Calculated properties

[r2SCAN+rVV10] Co2AlSi2 (space group P-3m1): near-Fermi-level density of states (DOS, window half-width ≈ 0.4 eV) = 0.319 states/eV per atom
[rev-vdW-DF2] Nb3TeSe (space group Fmm2): volume per atom = 21 Å³/atom